{"formula": "Mo(PF3)6/β-Mo2N(001) (mixed Mo/N termination)", "xc": "rev-vdW-DF2", "remark": "this method missed its lab check on binding energies", "harmonic-oscillator adsorption free energy at 10 Pa, 200 °C [eV]": 0.79, "harmonic-oscillator adsorption free energy at 10 Pa, 300 °C [eV]": 1.07, "harmonic-oscillator adsorption free energy at 10 Pa, 400 °C [eV]": 1.33}
{"formula": "elementary step HCOOH* → CHOH* + O* on the Rh(111) surface precovered by 2.5 Me-amd nm⁻²", "case": "1.57 nm² cell, Me-amd: N,N'-dimethylacetamidinate", "xc": "RPBE//rev-vdW-DF2", "remark": "the barrier may be too high, as the path starts above the reactants' lowest state", "transition-state energy relative to the adsorbed reactant [eV]": 1.62, "activation barrier for the back reaction starting from separately adsorbed products [eV]": 0.95}
{"formula": "amorphous gallium-zinc oxide (1:1 Ga:Zn)", "case": "Zn atom (bonded to 4 O; 3.94 Å from the defect) at interstitial H (charge +1; as a hydroxyl; nearest metals Ga at 2.4 Å, Zn at 2.4 Å, Ga at 2.7 Å, Ga at 2.7 Å and Zn at 2.9 Å)", "xc": "HSE06 on r²SCAN geometries", "remark": "such values missed their lab check; a learned potential made the glass; includes a lasting rearrangement of the glass", "⁶⁷Zn C_Q [MHz]": 25.6}
{"formula": "rock salt GaN with Li on 8.33% of the cation sites and Si on 16.7% of the cation sites", "case": "stress-free, one quasi-random Ga36Si8Li4N48 cell", "xc": "HSE06 on r²SCAN+rVV10 geometries", "remark": "this method missed its lab check", "theoretical Eg (counting any defect levels) [eV]": 2.5}
{"formula": "gas-phase conversion of SiClF(CH3)2 to SiClF2CH3 via protonolysis by HF with release of CH4", "xc": "transition-state theory with Eckart tunneling on ωB97M-V//ωB97X-D3(BJ)", "remark": "this method missed its lab check on rates", "log10 of the reaction efficiency k/k_coll at 100 °C in the high-pressure limit": -23.8, "log10 of the reaction efficiency k/k_coll at 200 °C in the high-pressure limit": -19.8, "log10 of the reaction efficiency k/k_coll at 300 °C in the high-pressure limit": -17.1, "log10 of the reaction efficiency k/k_coll at 400 °C in the high-pressure limit": -15.2}
{"formula": "the reaction SiH3Cl* → SiH3* + Cl* on Si-terminated PtSi(011) (axes b < a < c) precovered with 17.7 Pt per nm²", "case": "1.58 nm² cell", "xc": "rev-vdW-DF2", "remark": "this method missed its lab check on clean surfaces' barriers; the path may rise further; only an estimate, as no saddle converged; further bonds break past the saddle; the top lies below the separated reactants or products", "TS energy vs. gas-phase reactant [eV]": -0.60}
{"formula": "lone H2S molecule on free-standing graphene with a one-ring nanopore of six missing atoms", "case": "at the vdW adsorption minimum", "xc": "r²SCAN+rVV10", "remark": "the molecule can also react with the sheet", "maximum atomic displacement Δr_max within the membrane [Å]": 0.02, "total spin moment Ms [μB]": 0.00, "magnitude of the strongest oppositely oriented atomic moment, PAW-sphere integration [μB]": 0.58, "magnitude of the largest atomic moment in its PAW sphere [μB]": 0.58}
{"formula": "cubic zirconium(IV) carbide (ZrC)", "sg": "#225", "case": "bound O–vacancy pair, with the vacancy on the C site,, O at a site neighboring 6 Zr", "xc": "r2SCAN meta-GGA", "minimum O-Zr distance [Å]": 2.40, "d(O–V_C) with the vacancy at the nearest ideal C site [Å]": 0.00}
{"formula": "rutile tin(IV) oxide", "case": "Tc_Sn defect, charge +1, spin 1, about C2h symmetry, nucleus: O with 3 Sn at 2.05 to 2.08 Å, 3.79 Å from the atom with the most spin, mean of 4 alike", "xc": "HSE06 hybrid DFT", "oxygen-17 hyperfine interaction tensor eigenvalue closest to zero [MHz]": -3.01, "¹⁷O A-tensor eigenvalue of intermediate magnitude [MHz]": -3.78, "¹⁷O A-tensor eigenvalue of largest magnitude [MHz]": -5.21, "core-polarization contribution to the ¹⁷O isotropic hyperfine coupling constant [MHz]": 0.56}
{"formula": "Ni(N,N,N',N'-tetramethylethylenediamine)Cl2* + AlH3* → Ni(N,N,N',N'-tetramethylethylenediamine)Cl* + AlH3Cl* on Al-terminated NiAl(100)", "case": "tmeda: tetramethylethylenediamine", "xc": "r²SCAN+rVV10//rev-vdW-DF2", "remark": "the same calculation in rev-vdW-DF2 missed its lab check", "ETS − EIS, with the reactants adsorbed separately as the initial state [eV]": 0.62}
{"formula": "polar orthorhombic HfO2 (space group 29) with cation-site Nd at 6.25% and compensating O vacancies on 1.56% of the O sublattice", "case": "epitaxially strained to the (001) plane of the polar phase at -2% biaxial strain, in its own lowest-energy orientation, single Hf30Nd2O63 SQS", "xc": "DFT-LDA", "remark": "not checked against measurements", "relative energy with respect to the ferroelectric Pca2_1 film [meV per formula unit]": -24.1}
{"formula": "interstitial H at the (100) twin boundary in monoclinic HfO2", "case": "most stable site, charge +1, one solute atom per 1.10 nm²", "xc": "r2SCAN meta-GGA", "remark": "no finite-size charge correction", "d_min(H-O) at the H solute [Å]": 0.98, "QTAIM charge of the H solute [e]": 0.59, "Voronoi volume of the H solute [Å^3]": 8.6}
{"formula": "β-gallium sesquioxide", "case": "Li_Ga-Si_Ga, charge -1, on the Ga site with 4 O at 1.84 to 1.87 Å and the Ga site with 6 O at 1.94 to 2.07 Å, atom: O with 1 Si at 1.68 Å and 2 Ga at 2.05 to 2.22 Å, 1.7 Å from the defect", "xc": "HSE06 ΔSCF on r²SCAN geometries", "remark": "such values missed their lab check", "O 1s BE shift referenced to the same crystallographic site in the pristine host [eV]": 0.17, "ΔEB(O 1s) relative to the perfect-crystal O site average [eV]": 0.27}
{"formula": "bare (110) face of GaAs", "case": "F atom (bonded to C; 3.6 Å above the adsorbate-free surface's top heavy atom; one of 3 alike) of intact adsorbed hexafluoroacetylacetone (enol), at a coverage of 0.74/nm²", "xc": "HSE06 ΔSCF on r²SCAN+rVV10 geometries", "remark": "not checked against measurements", "core-level F 1s binding-energy shift (relative to F bonded to C in gaseous Hhfac, F-C 1.35 Å) [eV]": -2.21}
{"formula": "amorphous Al3O3N", "case": "reaction Al-N + H2 → Al-H + H-N of one molecule with one Al-N bond, at one 1.97 Å bond picked as typical, with the attacked Al bonded to 3 O and 2 N, and the leaving N to 4 Al at angles of 88°, 98° and 124° to the bond", "xc": "transition-state theory on r²SCAN+rVV10", "remark": "not checked against measurements; a learned potential made the glass; other bonds change too; no tunnelling or back reaction", "log10(A/s⁻¹) at 25 °C (ZPE term included in A)": 14.4, "log10(A/s⁻¹) at 400 °C (ZPE term included in A)": 13.6, "log10(A/s⁻¹) at 900 °C (ZPE term included in A)": 13.3}
{"formula": "the reaction CH3NCH* + O* → CH3NC* + OH* on Ni(111)", "xc": "rev-vdW-DF2", "remark": "this method missed its lab check", "ETS − EIS, with the reactants adsorbed separately as the initial state [eV]": 1.36}
{"formula": "gaseous ClO3", "case": "name: chlorine trioxide", "xc": "binary-encounter-Bethe (BEB) theory on G0W0 levels//ωB97X-D3(BJ)", "remark": "not checked against measurements", "total electron-impact ionization cross section at 200 eV [Å²]": 6.02, "total electron-impact ionization cross section at 500 eV [Å²]": 3.81, "total electron-impact ionization cross section at 1000 eV [Å²]": 2.38}
{"formula": "tetragonal TiTaN2", "sg": "#141", "case": "O_i defect, lowest-energy site, O coordinated by 2 Ti, 2 Ta and 4 N", "xc": "r2SCAN meta-GGA", "remark": "the real crystal is probably full of vacancies, unlike this ideal one; rough, from a coarse k-mesh", "defect relaxation volume [Å^3]": 12.4}
{"formula": "α-aluminum(III) oxide", "sg": "#167", "case": "Zn_Al-V_Al, charge -2, spin 1, about C1 symmetry, nucleus: Al with 6 O at 1.83 to 1.96 Å, 4.66 Å from the atom with the most spin", "xc": "HSE06 hybrid DFT", "quadrupole coupling constant CQ(²⁷Al) [MHz]": -2.75, "ηQ": 0.52, "spin density integrated over the atom's Voronoi cell [electrons]": -0.004, "s-orbital spin population in the atom's PAW sphere [electrons]": -0.002, "p-orbital spin population in the atom's PAW sphere [electrons]": -0.004}
{"formula": "otherwise H-covered Ge(001)-2×1", "case": "reaction B(C2H5)2* → BH(C2H5)* + C2H4(g) (β-hydride elimination; the group's β H atom goes to the B atom that bore the alkyl) at the two atoms of one dimer (Ge-B(C2H5)2 and Ge-H), 2.56 nm² cell", "xc": "ωB97M-V//r²SCAN+rVV10 with a CCSD(T) cluster correction", "remark": "not checked against measurements", "net reaction energy to the desorbed, separated products [eV]": 1.61}
{"formula": "homogeneous gas-phase step Al(N(CH3)2)3 + O ⟶ OH + Al(CH3NCH2)(N(CH3)2)2", "xc": "PW6B95-D3(BJ)//ωB97X-D3(BJ)", "ΔrH(298 K) [kJ mol⁻¹]": -54.5}
{"formula": "bare Co(0001)", "case": "Cl atom (bonded to 3 Co of the surface; one of 2 alike) of the adsorbed product of the step TiCl3* → TiCl2* + Cl* (earlier: TiCl4 dissociates at its bond to Cl), coverage 1.19 per nm²", "xc": "r²SCAN ΔSCF on r²SCAN+rVV10 geometries", "remark": "not checked against measurements; the product may have lower forms", "Cl 2p3/2 BE shift (after adding the work function of the surface without adsorbates, reference: Cl attached to Ti in TiCl4 vapor) [eV]": -2.39, "Cl 2p3/2 BE shift, initial-state part (adsorbate-free surface WF added, reference: Cl bonded to Ti in gas-phase TiCl4) [eV]": 0.27, "Cl 2p3/2 BE shift due to final-state effects, referenced to Cl bound to Ti in TiCl4 vapor (WF of the adsorbate-free surface added to the BE) [eV]": -2.66}
{"formula": "SiH3Cl(ads) → SiH3(ads) + Cl(ads) on tetragonal WSi2(112) (Si termination, Cl precoverage 8.0 nm⁻²)", "case": "simulation cell of 1.24 nm² in the surface plane", "xc": "r²SCAN+rVV10//rev-vdW-DF2", "remark": "the same calculation in rev-vdW-DF2 missed its lab check on clean surfaces' barriers; the surface itself rearranges; the layer has a lower arrangement that the search missed; may include a further rebuilding of the surface", "transition-state energy relative to the adsorbed reactant [eV]": 2.27}
{"formula": "aqueous-phase reaction of HF2⁻ and NH4⁺ with the silicon cluster model SiF3-SiH3 that breaks the Si–Si bond", "case": "associative mechanism, 3 additional explicit waters, preformed etchant complex at 1 mol/L", "xc": "LC-ωPBE-D3(BJ)/SMD//B3LYP-D4", "remark": "this method missed its lab check", "Gibbs energy of activation at 25 °C taken as the largest increase from the reactants or any preceding minimum [kJ mol⁻¹]": 75.2, "log10(k_Eyring/s⁻¹) per bond at 25 °C with 1 mol/L pre-associated etchant": -0.4}